DFT results

[B3LYP-D4/C-PCM] the aqueous cleavage of the Ti-O bond of Ti(OH)3-OTi(OH)3 (a cluster model of TiO2) by acid hydrolysis with H3O⁺, 1 further explicit water, etchant at 1 mol/L, hydrolysis (remark: this method missed its lab check; the metal has fewer neighbors than in many solids, so may react far more easily than its film; the metal may hold too few waters; with so few waters the barrier may be far off; ωB97M-V's barriers on metals are below measured ones; forms with a further bridge, which can be much lower, were left out): Gibbs energy rise at 25 °C (between the two points that set ωB97M-V's barrier) = 42.7 kJ/mol
[HSE06] In_i point defect near the interface of a-HfO2 on a-InGaZn4O7, 0.4 Å inside a-HfO2 from interface 1, O coordination number 4 (q = +3) and 3 (q = +1) (remark: one site in one model; the defect moves or rebonds away from this site): net spin moment (charge state +2) = 1 μB, length of the In atom's shortest bond, to O (charge state +2) = 2.123 Å, intrinsic atomic orbital (IAO) charge of the In atom (charge state +2) = 0.73 e, largest Hirshfeld spin of one atom, on In (charge state +2) = 0.41 μB
[RPBE] Sb-doped Σ5 (310)[001] symmetric tilt grain boundary of bcc Mo, areal solute density 1/0.78 nm⁻² (remark: the same calculation in r2SCAN missed its lab check): segregation energy from a substitutional site in bulk Mo (negative if bound) (most stable site) = -0.83 eV
[r2SCAN] amorphous In-Ga-Zn oxide (In:Ga:Zn = 3:1:1), Ga atom (neighbours O at 1.88, 1.96, 1.96 and 2.01 Å; H at 1.66 Å; nearest metal In at 2.95 Å; 1.66 Å from the defect) at an O vacancy with one H 2.8 Å away (charge -1; as H on metal; the missing O was bonded to 3 In and 1 Ga; the metals nearest to the vacant site are Ga at 1.4 Å, In at 2.0 Å, In at 2.5 Å, In at 3.6 Å and Ga at 3.9 Å) (remark: not checked against measurements; a learned potential made the glass; metals trap two of the electrons, and in HSE06 such forms are almost never as stable as charge +1; without the cell's charged background, about 0.2 eV higher per unit of positive charge; with the core hole its sign may differ): initial-state Ga 1s binding-energy shift (relative to its element's mean in the defect-free film) = 0.07 eV, initial-state Ga 1s binding-energy shift (relative to the same atom without the defect) = -0.02 eV
[r2SCAN] Mo3Si (Pm-3n, cubic), Cr3Si-type, (011)[100] shear, other stress components relaxed (remark: past the first instability in r2SCAN): volume change (at 28% shear strain) = 3.0 %, volume change (at 29.7% shear strain) = 3.3 %, volume change (at 31.5% shear strain) = 3.7 %, volume change (at 35% shear strain) = 4.5 %
[r2SCAN+rVV10] polar orthorhombic (Pca2_1) HfO2, La on 3.12% of cation sites, Y on 3.12% of cation sites, compensating O vacancies on 1.56% of O sites, stress-free, one Hf30LaYO63 SQS, monodomain, 1 = long axis, 3 = polarization direction with fluorite as the nonpolar reference (remark: not checked against measurements): elastic constant C11 = 388 GPa, elastic constant C22 = 382 GPa, elastic constant C33 = 381 GPa, elastic constant C23 = 124 GPa, elastic constant C13 = 115 GPa, elastic constant C12 = 148 GPa
[r2SCAN on r2SCAN+rVV10 geometries] slab model of the monoclinic ZrO2 (001) surface (P21/c, free-standing, 6 cation layers), 2×1 lateral cell (54 Å²), no adsorbates, 1 substitutional Ge at Zr sites, dopants in cation layer 1 from the surface (remark: not checked against measurements): solution energy (taking up rutile GeO2 and giving off monoclinic ZrO2) = -0.538 eV per Ge, change on doping in the vacuum-level step (face near the dopants minus far face) = -0.22 eV
[harmonic transition-state theory on RPBE//rev-vdW-DF2] the reaction AlI3* → AlI2* + I* on Al/Ni-terminated NiAl(110) precovered with 1.2 iPr-dad per nm², 1.64 nm² cell, iPr-dad: 1,4-diisopropyl-1,4-diazabutadiene (remark: an earlier saddle may be higher; may be too fast, as any rise to the separated fragments isn't counted): log10 of the reaction probability per collision from the gas (300 °C, if the layer doesn't block it) = -2.7
[r2SCAN-D4/SMD//B3LYP-D4] Si–N bond scission by N(CH3)4⁺/OH⁻ in water for the Si(NH2)2F-N(SiH3)2 cluster model of silicon nitride, 1 M pre-complexed etchant, +3 explicit H2O, associative route (remark: this method missed its lab check): Gibbs energy of the reactant complex relative to the separated reactants (25 °C) = 30.2 kJ/mol, Gibbs energy of the first transition state relative to the separated reactants (Si-O forms and H transfer, 25 °C) = 41.3 kJ/mol, Gibbs energy of the intermediate relative to the separated reactants (adduct, 25 °C) = -14.2 kJ/mol, Gibbs energy of the second transition state relative to the separated reactants (Si-N breaks and H transfer, 25 °C) = 35.0 kJ/mol, Gibbs energy of the product complex relative to the separated reactants (25 °C) = -38.3 kJ/mol
[RPBE on r2SCAN geometries] TaN (P-6m2), Ge migration by the vacancy mechanism, on N's site, paired with a vacancy of N (remark: not checked against measurements; activation energies built on it missed their lab check): migration barrier (within the (001) plane) = 4.18 eV, upper bound on the migration barrier (in all three dimensions) = 7.19 eV, top of the highest hop in which the guest moves (above the lowest guest-vacancy pair) = 3.48 eV
[TASK] near-interface oxygen vacancy in a-Al2O3/a-SiO2, 2.6 angstroms inside the Al2O3 (amorphous) from interface 1 (remark: one site in one model; a metastable level in HSE06; the same calculation in HSE06 missed its lab check): transition level above valence band of amorphous Al2O3 (-1/-2) = 4.61 eV
[r2SCAN+rVV10] wurtzite-phase Ga0.67Sc0.33N (0001) layer between two grounded Al-terminated NiAl (001) contacts, 8 cation planes thick, ordered alloy with zigzag chains of the rarer cation, CsCl-type NiAl strained to fit the film, abrupt single-domain model, at the interface that the polarization points away from (remark: not checked against measurements): areal density of contacts from the film's Sc to the electrode's Al = 9.4 per nm², shortest length of contacts from the film's Sc to the electrode's Al = 2.93 Å, mean length of contacts from the film's Sc to the electrode's Al = 3.11 Å
[PBEsol] layered hexagonal (held flat) AlN with Be on 16.7% of the cation sites and Zr on 16.7% of the cation sites, stress-free, one quasi-random Al32Be8Zr8N48 cell (remark: not checked against measurements): lattice constant a = 3.320 Å, lattice constant c = 4.325 Å
[r2SCAN+rVV10] antimonselite (Sb2Se3), germanium substitutional on selenium, Wyckoff position 4c, coordinated by 3 Sb at an average distance of 2.87 Å: distance from the Ge atom to its nearest neighbour, Sb (charge -2) = 2.71 Å, displacement of the Ge atom from the lattice site (charge -2) = 0.23 Å
[r2SCAN+rVV10] hydroxylated α-Al2O3(0001) with 15.3 bridging OH/nm², reaction O-H* + Sb(NMe2)3 → O-Sb(NMe2)2* + HNMe2 (first ligand exchange), in-plane supercell area 1.37 nm² (remark: this method missed its lab check on barriers): activation barrier (from the adsorbed state) = 0.73 eV, transition-state energy (relative to the separated reactants) = -0.12 eV, reverse barrier (from the adsorbed products) = 0.43 eV
[LDA on r2SCAN+rVV10 geometries] Pca2_1 HfO2 (100) slab in vacuum (6 cation layers), polar axis along c, 2 HF adsorbed on each surface per 25 Å² cell (remark: not checked against measurements; the bare film is only metastable): energy change from the bare film (per HF taken up, negative if favorable) = -2.356 eV
[rev-vdW-DF2] SiH3 on Si-terminated NiSi2(111) with a preadsorbed CO density of 7.8 × 10¹⁴ cm⁻², slab cell with a surface area of 1.15 nm² (remark: the layer has a lower arrangement that the search missed; the layer is metastable): shortest bond from adsorbate Si to surface Si = 2.36 Å, longest Si-H bond length within the adsorbate = 1.50 Å
[rev-vdW-DF2] (0001) surface of β-Si3N4 bearing 6.0 NH2 and 6.0 NH per square nanometer, band of the scissor of NH2 bonded to Hf and Si (2 modes per cell) at the reacting site after the step N-H* + N-Hf(NH2)3* → (N)2Hf(NH2)2* + NH3 (earlier: HfCl4 binds at N-H and loses Cl as HCl, then NH3 replaces the grafted group's Cl with NH2, releasing HCl (three times)), 1.5 nm² per periodic cell (remark: such values missed their lab check in r2SCAN+rVV10; the product may have lower forms): harmonic wavenumber (intensity-weighted mean) = 1514 cm-1
[r2SCAN-D4/SMD//B3LYP-D4] wet-etch step in which aqueous H3O⁺ cleaves the Si-Si bond of the Si cluster model SiH2F-SiH3 by acid hydrolysis, 3 extra explicit H2O, [etchant] = 1 M, associative pathway (remark: this method missed its lab check; probably too high, as the hydronium must stay beside the bond): Gibbs energy barrier at 25 °C (largest rise from the reactants or any minimum reached first) = 144.2 kJ/mol, log10 of the Eyring rate per bond in s⁻¹ (25 °C, 1 mol/L of etchant) = -12.5
[HSE06 on r2SCAN geometries] amorphous Ga-Zn oxide (Ga:Zn = 1:1), Zn atom (bonded to 3 O and 1 H; to 4 O without the defect; 1.95 Å from the defect) at an O vacancy holding two H (charge +2; as one H on metal and a hydroxyl; the missing O was bonded to 2 Ga and 1 Zn; nearest metals Ga at 1.8 Å, Zn at 2.2 Å, Ga at 2.9 Å, Zn at 3.1 Å and Ga at 3.2 Å) (remark: such values missed their lab check; a learned potential made the glass): quadrupole coupling C_Q of ⁶⁷Zn = 38.1 MHz
[LC-ωPBE-D3(BJ)/SMD//B3LYP-D4] hydrolytic cleavage of the germanium–silicon bond of the SiGe model compound Ge(OH)3-SiH3 facilitated by aqueous NH3, 3 extra explicit H2O, [etchant] = 1 M, associative pathway (remark: this method missed its lab check; the change with temperature is unreliable; ωB97M-V's barriers for Ge and SiGe are far above those from measured etch rates): log10 of the Eyring rate per bond in s⁻¹ (80 °C, 1 mol/L of etchant) = -7.8
[HSE06 (relaxed in HSE06) + transition-state theory with r2SCAN prefactors] (O2)_i in a-InGaO (In:Ga = 1:2), mean over sites beside voids (remark: a learned potential made the glass; not checked against measurements; it may sooner change its charge at most sites; a lower hop is often missed; one hop doesn't show how mobile it is): log10 of the lowest-barrier hop's rate per second (charge 0, O2 moves to another place, at 100 °C) = -9.2, log10 of the lowest-barrier hop's rate per second (charge 0, O2 moves to another place, at 250 °C) = -3.1, log10 of the lowest-barrier hop's rate per second (charge 0, O2 moves to another place, at 400 °C) = 0.3
[PBEsol ΔSCF on HSE06 geometries] all-amorphous ZrO2-on-Al2O3 stack, Zr atom (bonded to 6 O at 2.04 to 2.16 Å; 2.4 Å from the defect's centre; 2.8 Å into the amorphous ZrO2 from the interface) at an O vacancy (charge +2; 1.9 Å into the amorphous ZrO2 from the interface) in a stack (remark: atoms' shifts narrowly missed their lab check; one small model of the interface; includes a wider rearrangement of the stack; atoms move off their sites; the defect has rebonded away from its first site): core-level Zr 3d binding-energy shift (relative to the same atom without the defect) = 0.41 eV, initial-state part of the Zr 3d shift (relative to the same atom without the defect) = 0.38 eV, final-state (screening) part of the Zr 3d shift (relative to the same atom without the defect) = 0.03 eV
[HSE06 on r2SCAN+rVV10 geometries] monoclinic P21/c HfO2 doped with 6.25% Sn on the cation sites, Hf30Sn2O64 SQS supercell, one configuration, matched to the polar phase's (111) plane at -2% biaxial strain, own lowest-energy orientation (remark: not checked against measurements; the monoclinic phase is strongly distorted): highest filled level relative to the polar Pca21 film's (aligned at the anions) = -0.12 eV, lowest empty level relative to the polar Pca21 film's (aligned at the anions) = 0.01 eV